| compound | symmetry | system | functional | result |
|---|---|---|---|---|
| Al4Sb3Se | Cmmm | on the lattice of Sc4Sb3Se | BEEF-vdW | density of states within about 0.2 eV of the Fermi level 0.480 states/eV per atom |
| CaCuAsF | P4/nmm, tetragonal | lattice parameters set to SrCuAsF values | TM | density of states within about 0.2 eV of the Fermi level 0.433 states/eV per atom |
| Sr6IrO | P-31m | +1.6% uniaxial strain along [0001], other dimensions held | vdW-DF2 | density of states within about 0.2 eV of the Fermi level 0.608 states/eV per atom; energy relative to the unstrained cell 1.947 meV/atom; uniaxial stress, positive in tension 0.915 GPa |
| Mn2CuGa | P4/mmm, tetragonal | - | DFT (LDA) | density of states within about 0.2 eV of the Fermi level 1.085 states/eV per atom; mean Fermi velocity 2.451 10⁵ m/s; spin polarisation near the Fermi level 31.17 %; largest spin moment on one atom 2.057 μB; magnetocrystalline anisotropy (positive for an easy axis) 0.121 meV/atom; magnetocrystalline anisotropy per volume (positive for an easy axis) 1.659 MJ/m³ |